First-principles data

According to r2SCAN+rVV10, the etch step (*O)3SiF + HF(g) + H2O(g) → (*O)2SiF2 + *OH + H2O(g) (HF breaking the Si-O back bond, with H2O as the proton's relay; biaxially strained by +4%) on α-cristobalite SiO2(101) with 4.9 single Si-OH groups per nm² (lateral cell area of 1.76 nm²) has a Bader atomic charge of the reacting silicon atom in the transition-state structure of 3.38 e and a Bader atomic charge of the reacting fluorine atom in the transition-state structure of -0.85 e.